SOGGA11 run on TaRu in P4/nmm, on the lattice of VRu finished: density of states within about 0.2 eV of the Fermi energy = 0.662 states/eV per atom, mean magnitude of the group velocity on the Fermi surface = 4.314 10⁵ m/s